crystal & system & functional & distance from the Mo atom to its nearest neighbour, Te (charge +2) [Å] & displacement of the Mo atom from the lattice site (charge +2) [Å] & distance from the Mo atom to its nearest neighbour, Te (charge +1) [Å] & displacement of the Mo atom from the lattice site (charge +1) [Å] & distance from the Mo atom to its nearest neighbour, Te (charge 0) [Å] & displacement of the Mo atom from the lattice site (charge 0) [Å] \\
\hline
zinc-blende CdTe & molybdenum on the cadmium site & HSE06 hybrid DFT & 2.63 & 0.07 & 2.70 & 0.10 & 2.74 & 0.02 \\